DFT results

Cu4Zn2SnGeSe8 (C2), at 0.5 GPa by HSE => shortest bond length from Ge to its first coordination sphere 2.399 Å, distance from Ge to its farthest first-shell neighbor 2.400 Å
Mg7Sn (Fm-3m), +3% biaxial strain in the (001) plane by GGA-PBEsol => calculated E_gap 0.00 eV